First-principles data

- cristobalite-type GeO2(101) (space group #92), 8.2 Å thin film: hybrid DFT (HSE06) mean distance to the nearest neighbour 1.750 Å, distance between the film's outermost nuclei 5.596 Å, shortest distance between two atoms 1.724 Å
- Ti5CuAl4(101) (space group #123), 5.5 Å thin film: DFT (PBEsol) mean distance to the nearest neighbour 2.679 Å, distance between the film's outermost nuclei 5.341 Å, shortest distance between two atoms 2.582 Å
- SnZnSeTe (space group P63mc), sheet, 2 layers: r2SCAN+rVV10 mean distance to the nearest neighbour 2.641 Å, height between the outermost atoms 13.35 Å, mean spacing of the layers 8.349 Å
- Fe4PdNi7(001) (space group #2), 12.3 Å thin film: DFT (r2SCAN) mean distance to the nearest neighbour 2.438 Å, distance between the film's outermost nuclei 10.42 Å, shortest distance between two atoms 2.404 Å